DFT results

* Rh6PdCu [C2/m], +0.75% biaxial strain in the (001) plane: HSE06 density of states within about 0.4 eV of the Fermi level 0.882 states/eV per atom
* PbCd4Se5 [#44], -3% uniaxial strain along [001]: PET-MAD-S 1.6+D3(BJ) (machine-learned potential) volume 30.1 Å³/atom